DFT results

[AM05] Fe3NiN4 in No. 215: average DOS within approximately ±0.2 eV of the Fermi level = 0.593 states/eV per atom